At the LAK on r2SCAN geometries level, a Ga atom (bonded to 4 O; 3.58 Å from the defect) at an O vacancy (charge 0; the missing O was bonded to 1 In and 2 Ga; nearest metals Ga at 1.5 Å, Ga at 1.6 Å, In at 2.3 Å, In at 3.5 Å and Ga at 3.6 Å) in amorphous oxide of In and Ga in the atomic ratio 1:1 (remark: such values missed their lab check; a learned potential made the glass; includes a lasting rearrangement of the glass; the sign means little, as η is near 1) shows a quadrupole coupling C_Q of ⁷¹Ga of 14.8 MHz.
At the r2SCAN level, an O atom (bonded to 1 In and 3 Zn; 2.95 Å from the defect) at an O vacancy holding one H (charge +1; as H on metal; the missing O was bonded to 1 In and 3 Zn; nearest metals In at 1.9 Å, Zn at 2.0 Å, Zn at 2.0 Å, Zn at 2.3 Å and Zn at 3.4 Å) in amorphous oxide of In and Zn in the atomic ratio 1:3 (remark: such values missed their lab check; a learned potential made the glass; includes a lasting rearrangement of the glass) shows a quadrupole coupling C_Q of ¹⁷O of 2.64 MHz and a field-gradient asymmetry η of 0.66.
According to r2SCAN+rVV10, a shorted capacitor of polar (Pca21) Hf0.5Zr0.5O2 (001) between Mo(110) electrodes (8 cation planes thick, ordered alloy, at +1% biaxial strain, bcc Mo strained to fit the film, abrupt single-domain model, polarization counted from cubic fluorite, at the interface that the polarization points toward) (remark: not checked against measurements; the film reconstructed here) has a distance from the film's outermost cations to the electrode's first plane of 2.55 Å, a buckling of the electrode's first plane of 0.40 Å, a Bader charge of the nearer half of the electrode of 0.64 e/nm², a mean Bader charge of the film's outermost O of -1.29 e and a greatest height of the film's O beyond its outermost cations of 0.94 Å.
According to DLPNO-CCSD(T)/CBS//B3LYP-D4 plus ωB97M-V/SMD solvation with no outer waters, the reaction [ScF₂(H₂O)₄]⁺ + F⁻ ⇌ [ScF₃(H₂O)₃] + H₂O in aqueous solution (remark: the same calculation in ωB97M-V/SMD missed its lab check; the method's mean absolute error on like measurements is 9.5 log units) has a log10 of the binding constant at 25 °C of 20.3.
According to rev-vdW-DF2, a 4-atom Rh cluster on bare rutile TiO2(110) (unreacted with the surface) (remark: the same calculation in r2SCAN+rVV10 missed its lab check; depends on the slab's thickness) has an energy of the heaped or upright form less the flat-lying form of -0.07 eV.
At the PBEsol (partly with r2SCAN force constants) + T-matrix and Boltzmann transport level, Sn at the As position (SnAs) in B3 AlAs (charge -1, no free-carrier scattering, 1e20 defects/cm³) (remark: the same calculation in r2SCAN missed its lab check on dopants that give free carriers; the defect's scattering is probably a little low) shows a reduction of the lattice thermal conductivity at 300 K of 49 % and an added thermal resistivity at 300 K of 13 m K/kW.
According to optB88-vdW//rev-vdW-DF2, SiH₃SiHSiH₃ on Ni/Si-terminated NiSi(111) with 2.6 preadsorbed Si atoms per nm² (1.16 nm² cell) (remark: the same calculation in rev-vdW-DF2 missed its lab check on clean surfaces) has a formation energy (against SiH4(g) and H2(g)) of -0.90 eV and a change in adsorption energy from the clean surface (positive if weaker) of 0.30 eV.
At the rev-vdW-DF2//PBE0-D3(BJ) level, the gas-phase reaction Si(CH3)3(OC(CH3)(CHC(CH3)(O))) → Si(CH3)3(OH) + CH3C(O)CHCCH2 (remark: the same calculation in ωB97M-V missed its lab check on main-group barriers) shows an activation enthalpy at 298 K (one step) of 277.4 kJ/mol.
According to rev-vdW-DF2, the NH₂NH/Ru(101̄5) adsorption system has a net Bader charge on the adsorbate of -0.28 e, a work function change on adsorption (one adsorbate per 1.35 nm²) of -0.65 eV and a highest harmonic wavenumber of the adsorbate of 3369 cm-1.
At the RPBE ΔSCF on r2SCAN+rVV10 geometries level, a C atom (bonded to H and 2 C, and to Ir of the surface; C-C 1.43 to 1.48 Å, C-surface Ir 2.28 Å) of intact adsorbed CpH on bare Ir(111) surface (coverage 0.98 per nm²) (remark: its lab check passed, but had no case like this) shows a core-level C 1s binding energy (from the Fermi level, calibrated to one measured line) of 284.17 eV.
According to r2SCAN+rVV10, W/1H-MoSe₂ monolayer with one upper-face Se monovacancy (one W atom, no substrate) (where it lands from below) (remark: this method missed its lab check) has a height above the sheet's mid-plane of -1.31 Å.
At the r2SCAN+rVV10//rev-vdW-DF2 level, NH3 adsorbed on Mo(321) (remark: the same calculation in rev-vdW-DF2 missed its lab check on binding energies) shows a harmonic free energy of adsorption at 10 Pa (200 °C) of -0.19 eV, a harmonic free energy of adsorption at 10 Pa (300 °C) of 0.02 eV and a harmonic free energy of adsorption at 10 Pa (400 °C) of 0.23 eV.
At the r2SCAN molecular dynamics level, one impact of a neutral 50 eV Ar atom on Cl-terminated Si(100)-(2×1) (one Cl per dimer atom) (incident along the normal, aimed at a point 0.1 Å from the highest atom, which is Cl, on a line that passes 0.10 Å from Cl 1.9 Å above the top and 0.67 Å from Si at the top, slab at 0 K) (remark: not checked against measurements; one trajectory, not a mean) shows a number of the slab's bonds left broken (between the atoms that remain, after relaxing) of 8 and a number of new bonds in the slab (between the atoms that remain, after relaxing) of 9.
At the r2SCAN+rVV10 level, Ruddlesden-Popper Sr3Zr2O7 ((001) film at +2% biaxial strain, space group Cmc21, the ideal Ruddlesden-Popper cell's axes a ≤ b) (remark: not checked against measurements) shows a lattice constant a of 4.190 Å, a lattice constant b of 4.190 Å, a lattice constant c of 20.517 Å, a volume per formula unit of 180.09 Å³ and a mean bond angle at the anions that join octahedra of 159.0 degrees.
According to ωB97M-V//ωB97X-D3(BJ), the gas-phase dissociation GeMeI2⁺ → GeI2⁺ + CH3 (remark: not checked against measurements) has a dissociation energy at 0 K of 3.17 eV.
According to LAK on r2SCAN geometries, a Zn atom (bonded to 4 O; 3.45 Å from the defect) at an O vacancy (charge +2; the missing O was bonded to 1 Ga and 2 Zn; nearest metals Zn at 2.4 Å, Ga at 2.5 Å, Zn at 2.7 Å, Zn at 3.0 Å and Zn at 3.4 Å) in amorphous In-Ga-Zn-O (In:Ga:Zn = 5:1:3) (remark: such values missed their lab check; a learned potential made the glass; includes a lasting rearrangement of the glass) has a quadrupole coupling C_Q of ⁶⁷Zn of 25.8 MHz.
According to HSE06-D3(BJ)//r2SCAN+rVV10, the etch step (*Ge)(*GeH)(*Si)SiH + HF(g) → (*GeH)(*Si)SiHF + *GeH (HF breaking the Si-Ge back bond) on (2×1)-reconstructed Si₀.₅Ge₀.₅(100) surface with each dimer atom terminated by one hydrogen atom (at the Si that starts bonded to H at 1.49, Si at 2.36, Ge at 2.40 and Ge at 2.45 Å, whose 2.40 Å bond breaks, 1.22 nm² cell) (remark: r2SCAN+rVV10 missed its lab check on barriers; one random arrangement of the alloy) has an activation barrier (from the adsorbed state) of 1.68 eV, a transition-state energy (relative to the separated reactants) of 1.48 eV and a reverse barrier of 1.69 eV.
At the PBE0-D3(BJ) level, gaseous MgCp(NEt2) shows a shortest Mg-C distance (centre to ligand) of 2.313 Å, a longest Mg-C distance (centre to ligand) of 2.316 Å, a Mg-N distance (centre to ligand) of 1.910 Å, an intrinsic atomic orbital charge on the central Mg of 1.67 e and a Bader charge on the central Mg of 1.69 e.
According to harmonic transition-state theory on rev-vdW-DF2, the elementary step Al(C₂H₅)F₂* → AlF₂* + C₂H₅* on CoAl(110) with mixed Al/Co termination (remark: this method missed its lab check on barriers; an earlier saddle may be higher; no saddle was found on the path) has a log10 of the forward rate constant in s⁻¹ (200 °C) of 11.5, a log10 of the forward rate constant in s⁻¹ (300 °C) of 11.8, a log10 of the forward rate constant in s⁻¹ (400 °C) of 12.0, a log10 of the backward rate constant in s⁻¹ (300 °C, per site at unit coverages) of 9.1 and a log10 of the reaction probability per collision from the gas (300 °C) of 0.0.
According to ωB97X-D3(BJ), gaseous CoCl2(C2H4) (name: dichloro(ethylene)cobalt) has a zero-point energy of 1.522 eV.
According to RPBE on r2SCAN geometries, Au substituted at the Ta position in non-crystalline Ta₅₀C₂₅N₂₅ (mean over sites) (remark: not checked against measurements; a learned potential made the glass; some hops don't start from their lowest state; only 2 sites gave a value; sites were chosen for an easy hop of the host's atom) has a barrier to hop into a neighbouring Ta vacancy of 0.07 eV.
At the r2SCAN level, an extra ruthenium atom in organosilicate glass (SiCOH) in which every Si bears one methyl group (charge -1, Fermi level at mid-gap, mean over cells' lowest sites) (remark: not checked against measurements; the glass is a bond-switching model) shows a solution energy (against bulk Ru) of 5.75 eV and a solution energy (against a free Ru atom) of -0.52 eV.
At the PBE0-D3(BJ)/SMD//B3LYP-D4 level, the aqueous cleavage of the Si-O bond of Si(OH)2(O⁻)-OSiH3 (a cluster model of SiO2 in an alkali) by water (helped by H3PO4) (3 further explicit waters, etchant at 1 mol/L, associative path) (remark: this method missed its lab check; the change with temperature is unreliable) shows a log10 of the Eyring rate per bond in s⁻¹ (80 °C, 1 mol/L of etchant) of 3.1 and a log10 of the Eyring rate per bond in s⁻¹ (160 °C, 1 mol/L of etchant) of 4.9.
According to HSE06-D3(BJ)//r2SCAN+rVV10, the ligand transfer F* + SiCl(CH3)3 → Cl* + SiF(CH3)3, which hands Cl to a top Si atom (originally bonded to 3 O and 1 F) on α-cristobalite SiO2(101) with 4.9 F per nm² (1.63 nm² cell) (remark: r2SCAN+rVV10 missed its lab check on barriers) has an activation barrier (from the adsorbed state) of 1.96 eV, a transition-state energy (relative to the separated reactants) of 1.48 eV, a reverse barrier (from the adsorbed products) of 1.72 eV and an overall barrier (largest rise from any state to a later one, desorption included) of 1.96 eV.